DFT results

Task: estimate the hybrid DFT (HSE06) result for the Al 2p3/2 core level of chalcopyrite CuAlSe2 (I-42d).
Answer: EB measured from E_VBM 73.56 eV

Task: estimate the DFT (r2SCAN) result for Ta 4f in hexagonal SrTa₄O₁₁ (P6₃22, No. 182) (reference: tantalum, in space group 229).
Answer: EB measured from E_VBM 23.52 eV, ΔBE 1.92 eV, initial-state component of the XPS chemical shift 0.17 eV and BE shift due to core-hole screening 1.75 eV

Task: estimate the hybrid DFT (HSE06) result for In 3d5/2 in orthorhombic In₄Te₃ (tetraindium tritelluride) (Pnnm, No. 58).
Answer: EB measured from E_VBM 441.77 eV

Task: estimate the hybrid DFT (HSE06) result for Mg 2p3/2 in cubic Mg₂GeO₄ (magnesium orthogermanate) (Fd3̄m, No. 227).
Answer: EB measured from E_VBM 46.45 eV

Q: What does hybrid DFT (HSE06) give for Cs 3d5/2 in rhombohedral Cs₂Zr(IO₃)₆ (R3̄, No. 148)?
A: The EB measured from E_VBM is 717.32 eV.

Q: What does hybrid DFT (HSE06) give for In 3d5/2 in defect chalcopyrite cadmium indium telluride?
A: The EB measured from E_VBM is 441.47 eV.

Task: estimate the DFT (r2SCAN) result for the Te 3d core level of MgCdTe2 (R3m) (reference: NiTe2, in space group 164).
Answer: EB measured from E_VBM 571.83 eV, ΔBE -0.79 eV, initial-state component of the XPS chemical shift -1.95 eV and BE shift due to core-hole screening 1.17 eV

Q: What does hybrid DFT (HSE06) give for Ba 3d5/2 in tetragonal Ba₄In₂Te₂S₅ (P4/mbm, No. 127)?
A: The EB measured from E_VBM is 774.92 eV.

Task: estimate the DFT (r2SCAN) result for In 3d in hexagonal In₄Se₃S (P6₃mc, No. 186) (reference: indium, in space group 139).
Answer: EB measured from E_VBM 444.41 eV, ΔBE 0.51 eV, initial-state component of the XPS chemical shift -0.32 eV and BE shift due to core-hole screening 0.82 eV

Q: What does hybrid DFT (HSE06) give for S 2p3/2 in 2H-tungsten disulfide (P6₃/mmc, No. 194)?
A: The EB measured from E_VBM is 161.72 eV.

Task: estimate the hybrid DFT (HSE06) result for Ge 3d5/2 in rhombohedral Ge₄TeSe₃ (R3m, No. 160).
Answer: EB measured from E_VBM 29.64 eV

Q: What does DFT (r2SCAN) give for Ti 2p in pre-perovskite PTO (reference: titanium, in space group 194)?
A: The EB measured from E_VBM is 455.24 eV, the ΔBE is 1.44 eV, the initial-state component of the XPS chemical shift is -0.41 eV and the BE shift due to core-hole screening is 1.86 eV.